r2SCAN run on SnYLi in P6₃mc, hexagonal finished: magnetic moment per atom = 0.00 μB/atom
r2SCAN run on IrRu in R-3m, rhombohedral finished: magnetic moment per atom = 0.00 μB/atom
r²SCAN+U run on Mo₃Zn₂O₈ in P6₃mc, hexagonal finished: magnetic moment per atom = 0.00 μB/atom
r2SCAN run on OsBaN₂ in P4/mmm, tetragonal finished: magnetic moment per atom = 0.00 μB/atom
r2SCAN run on actinium trifluoride in Pmmn, orthorhombic finished: magnetic moment per atom = 0.00 μB/atom
r2SCAN run on TiNdGe in P4/nmm, tetragonal (remark: 4f moments left out) finished: magnetic moment per atom = 0.56 μB/atom
r²SCAN+rVV10 run on PaNa₃Te₄ in Cmmm, orthorhombic finished: magnetic moment per atom = 0.00 μB/atom
HSE06 run on orthorhombic cadmium diphosphide finished: magnetic moment per atom = 0.00 μB/atom